Calculated properties

* tetragonal TaMn₂Ge (space group P4/mmm), lead dopant on a tantalum site, 1 of 8 replaced: DFT (LDA) (remark: doubtful: the average over energy may be far from the value at the Fermi level itself, and can even change the other way) spin polarisation near the Fermi level -41.43 %
* ZrTi5C6 (space group C2/m), P substituting for C (site 1 of 2), 1 in 18: PET-MAD-S 1.6 (machine-learned potential) ΔE_sub 0.29 eV
* monoclinic TiTe₃ (space group P2₁/m): HSE06+D3(BJ) theoretical VBM–CBM gap 0.00 eV
* orthorhombic In₄N₂PAs (space group Pmm2), tin dopant on a phosphorus site, 1 of 4 replaced: N12 theoretical energy gap between occupied and unoccupied states 0.000 eV